First-principles data

Crystal  Space group  System  Method  Remark  Heat of formation [eV per atom]
FeCoZnSi  P4/mmm  superlattice with a 1 + 1 repeat  DFT-PBEsol  -  -0.36
Co2AgSn  P4/mmm  -  MS0  doubtful: it includes the strain energy of another functional's geometry  0.12